Calculated properties

With DFT-PBEsol, we obtain for cubic ordered Ba0.5Sr0.5Si2 (F-43m) a longitudinal speed of sound in a polycrystal of 4.058 km/s, a transverse speed of sound in a polycrystal of 2.545 km/s and an elastic Debye temperature of 295.6 K. With DFT (LDA), we obtain for orthorhombic Y4SeS3Cl4 (Fmm2) (remark: doubtful: it includes the strain energy of another functional's geometry) an energy of mixing from YSCl and YSeCl in the Pmmn structure of 3.244 meV/atom. Calculations on tetragonal K2LiIrCl6 (I4/m) with SG4 yield a mean electron effective mass of 1.15 electron masses. Calculations on In2Al2PSb2As (Pmm2) with DFT (r2SCAN) yield a formation energy of -0.34 eV per atom.